DFT results

1. InGaZnO4 quenched into the amorphous state at 270 K ps⁻¹, Zn atom (bonded to 4 O; 2.91 Å from the defect) at interstitial H (charge +1; as a hydroxyl; nearest metals Ga at 2.4 Å, Zn at 2.4 Å, Zn at 2.6 Å, Zn at 2.9 Å and Zn at 3.2 Å): HSE06 on r²SCAN geometries (remark: such values missed their lab check; a learned potential made the glass) quadrupole coupling C_Q of ⁶⁷Zn -25.3 MHz